Within r2SCAN, a 2D sheet of indium monoselenide is found to have an IP of 5.70 eV.

N replacing C (N(C)) (next to 3 Nb and 3 Ti) in TiNb3Al2C2 in P3m1 (1 in 8) was studied in PBE, where its DOS within ~0.4 eV of EF equals 0.383 states/eV per atom.